Calculated properties

With GGA-PBEsol, we obtain for rhombohedral ZnHg₂MgS₄ in R3m, No. 160 a mean electron mass of 0.08 electron masses.
Calculations on orthorhombic Al₄GaPAs₄ in Imm2, No. 44 (at 6 GPa) with r²SCAN yield a lowest optical phonon at the zone centre (negative if imaginary) of 76.66 cm⁻¹, a mean electronic relative permittivity of 8.295 and a long-wavelength refractive index (mean over directions) of 2.880.